First-principles data

Crystal  Space group  System  Method  Remark  Result
WMo5C6  P-6m2  -  SevenNet-l3i5 (machine-learned potential)  without LO-TO splitting  highest zone-center phonon frequency 702 cm⁻¹
Mo3S3Se2Te  P3m1  +1.6% uniaxial strain along [1-100]  BEEF-vdW  -  calculated band gap 0.00 eV
Zr4CuAg  P4/mmm  -  DFT-LDA  -  density of states within about 0.2 eV of the Fermi level 0.703 states/eV per atom
BaSb2O6  Pbam  -  HSE06 hybrid DFT  -  calculated smallest direct gap 3.323 eV
Ga3Al5N8  P3m1  -  r2SCAN meta-GGA  without LO-TO splitting  highest zone-center phonon frequency 860 cm⁻¹
AgSeO3  P21/m  on the lattice of AgTeO3  r2SCAN meta-GGA  -  lowest optical phonon at the zone centre (negative if imaginary) -303.1 cm⁻¹
CrTiAs2  P-3m1  on the lattice of CrHfAs2  SevenNet-0 (machine-learned potential)  -  highest zone-centre vibration of the computed cell 214.2 cm⁻¹
PdAuCu2  R3m  -  EAM (force field)  -  shear modulus (Hill average) 33.36 GPa; Young's modulus (Hill average) 93.22 GPa; elastic constant C11 207.7 GPa; elastic constant C12 126.8 GPa; elastic constant C13 115.8 GPa; elastic constant C33 229.5 GPa
ordered Mg0.5Hg0.5S  Pmc21  -  r2SCAN meta-GGA  -  lattice constant a 4.117 Å; lattice constant b 7.054 Å; lattice constant c 6.687 Å; density 4.943 g/cm³; mean distance to the nearest neighbour 2.479 Å; mean distance from Mg to its 4 nearest neighbours 2.451 Å
ordered Sn0.25Si0.75  Cm  -  GGA-PBEsol  -  lowest optical phonon at the zone centre (negative if imaginary) 52.41 cm⁻¹
BaZnOTe  P3m1  -  PET-MAD-S 1.6 (machine-learned potential)  -  lowest optical phonon at the zone centre (negative if imaginary) 68.79 cm⁻¹; mean lattice thermal conductivity at 300 K 2.999 W/(m K); lattice thermal conductivity across the c axis at 300 K 3.502 W/(m K); lattice thermal conductivity along the c axis at 300 K 1.992 W/(m K); mean lattice thermal conductivity at 300 K with a single isotope of each element 3.027 W/(m K)
La2TiTe  R-3m  -  GGA-PBEsol  not the ground state; without LO-TO splitting  highest zone-center phonon frequency 179 cm⁻¹